According to GGA-PBEsol, ZnCoZr in Cmcm has a volume of 14.9 Å³ per atom.